Sr2AlNbO6 (Fm-3m)
functional: GW (G0W0 from HSE06)
median energy of the optical transitions: 11.47 eV